DFT results

According to r²SCAN+rVV10, trigonal Zr3CN2 [P-3m1, no. 164] has a near-Fermi-level density of states (DOS, window half-width ≈ 0.4 eV) of 0.276 states/eV per atom. At the DFT (LDA) level, the (010) surface plane of orthorhombic ZrCaS3 [Pnma, no. 62] (7.4 Å thin film) (remark: doubtful: it includes the strain energy of another functional's geometry) shows a surface energy of 0.86 J/m2. According to PBE+D3, a freestanding sheet of trigonal GaInSe2 [P3m1, no. 156] (4L) has an electron affinity of 4.76 eV. At the rev-vdW-DF2 level, As substituting for Se in W4S7Se [P3m1] (1 in 4) (remark: doubtful: it includes the strain energy of another functional's geometry) shows an energy of substitution of 1.59 eV. At the DFT-PBEsol level, tetragonal Al2NiRu [P4/mmm, no. 123] (remark: without LO-TO splitting) shows an ω_max(Γ) of 387 cm⁻¹. According to SevenNet-l3i5 (machine-learned potential), the (11-20) surface plane of trigonal Bi2AlGa [P3m1, no. 156] (11.2 Å thin film) has a surface energy of 0.30 J/m2. According to DFT-PBEsol, the neutral point defect V_Al in tetragonal Al2GaIn3Sb6 [P-4m2, no. 115] (supercell of 24 atoms) has a mean radial displacement of the defect's first coordination shell (positive outward) of -0.350 Å and a largest displacement of a host atom of 0.380 Å. At the revPBE level, the (10-11) surface plane of trigonal Te (8.4 Å thin film) shows an E_vac − EF of 5.12 eV. Experiment gives Te (A8, P3121) a work function of 4.76 eV (photoelectric). According to DFT (r2SCAN), a (10-10)-cut slab of MnSb (approx. thickness 10 Å, P instead of the outermost Sb) has a near-Fermi-level density of states (DOS, window half-width ≈ 0.2 eV) of 0.392 states/eV per atom, a spin polarisation of the electronic states near the Fermi level of -2.68 % and a largest single-site spin moment (m_max) of 3.695 Bohr magnetons. At the DFT (LDA) level, orthorhombic Ru3ScZr2P3 [Amm2, no. 38] shows an atomic volume of 14.6 Å^3/atom. At the WC level, the (001) surface of Sr2AgO4 [I4/mmm] (18.7 Å film) (remark: doubtful: it includes the strain energy of another functional's geometry) shows a surface energy of 0.77 J/m2. At the DFT (LDA) level, orthorhombic Al2GaInSc2N6 [Amm2, no. 38] (remark: doubtful: it includes the strain energy of another functional's geometry) shows a formation energy of -1.47 eV per atom. According to DFT-PBE, ScAlN2 [Pmmn] (remark: doubtful: it includes the strain energy of another functional's geometry) has a formation energy of -1.45 eV per atom. According to DFT (LDA), the neutral point defect V_La in tetragonal La2H5 [I4_1/amd, no. 141] (28-atom supercell, La-rich conditions) (remark: doubtful: it includes the strain energy of another functional's geometry) has a defect formation enthalpy ΔHf of 3.56 eV. According to vdW-DF2, the (10-10) surface of CoPd [P-3m1] (6.8 Å film) has an E_vac − EF of 5.05 eV. At the PET-OMAD-S (machine-learned potential) level, a freestanding sheet of Si3C5 shows an average in-plane Young's modulus Y2D of 187.1 N/m. According to DFT (r2SCAN), the (110) surface of B19 TiPd [Pmma] (9.6 Å film) has a near-Fermi-level density of states (DOS, window half-width ≈ 0.2 eV) of 1.086 states/eV per atom. At the DFT-PBEsol level, tetragonal AlSc4N5 [I4/m, no. 87] shows an isotropic shear modulus μ (Hill approximation) of 162.9 GPa, a VRH-averaged elastic modulus E of 392.4 GPa, a second-order elastic constant C11 of 428.7 GPa, a second-order elastic constant C12 of 122.7 GPa and a second-order elastic constant C13 of 118.1 GPa. According to PET-OMat-S (machine-learned potential), the point defect Sc_Ti in tetragonal NiTiSi2 [P4/mmm, no. 123] (1/8 substitution) has an energy of substitution of 0.17 eV. According to LDA (VWN), the (001) surface plane of B27 TiSi (9.9 Å thin film) has a near-Fermi-level density of states (DOS, window half-width ≈ 0.2 eV) of 0.848 states/eV per atom. According to r²SCAN+D3(BJ), monoclinic Hg3Sb2S2Cl8 [C2/m, no. 12] has a formation energy of -0.85 eV per atom. At the DFT (r2SCAN) level, the point defect Pb_Sn in A15 SnV3 (12.5% Pb doping) shows an a-axis length of 4.947 Å, an average distance from the dopant site to its 12 nearest neighbors of 2.798 Å and a relative variation of the volume per atom of 0.462 %. At the PET-OMat-S (machine-learned potential) level, monoclinic Si3Ge3N8 [Pm, no. 6] shows a formation energy of -0.62 eV per atom. According to DFT-PBE, orthorhombic AlFeF5 [Immm, no. 71] has a theoretical energy gap of 0.57 eV.